Calculated properties

Sc substituted for one Si atom 0.3 Å below the Si-terminated C49-TiSi<sub>2</sub>(021) surface, a < c < b setting by rev-vdW-DF2 (remark: the real surface would probably be partly covered by its own adatoms) → height of the scandium atom over the uppermost atoms of the pristine surface 0.15 Å, Sc displacement from the ideal lattice site 0.49 Å, closest scandium–silicon contact distance 2.78 Å, closest scandium–titanium contact distance 2.94 Å, Sc Bader charge 1.18 e, maximum displacement of the host atoms 0.20 Å
Sc substituting for one Pd atom at a depth of 4.5 Å in Pd(111) by rev-vdW-DF2 → height of the scandium atom over the uppermost atoms of the pristine surface -4.47 Å, Sc displacement from the ideal lattice site 0.03 Å, closest scandium–palladium contact distance 2.75 Å, Sc Bader charge 1.54 e, maximum displacement of the host atoms 0.05 Å
one scandium atom incorporated substitutionally on the tantalum sublattice 0.9 Å beneath the epsilon-TaN(10-11) surface terminated by nitrogen by rev-vdW-DF2 → height of the scandium atom over the uppermost atoms of the pristine surface -0.71 Å, Sc displacement from the ideal lattice site 0.17 Å, closest scandium–nitrogen contact distance 2.12 Å, closest scandium–tantalum contact distance 3.01 Å, Sc Bader charge 1.59 e, maximum displacement of the host atoms 0.21 Å